Simulation summary

| Compound | Symmetry | Theory | Magnetic moment per atom [Bohr magnetons per atom] |
|---|---|---|---|
| MnRh$_{4}$Zn$_{5}$ | C2/m | r²SCAN | 0.00 |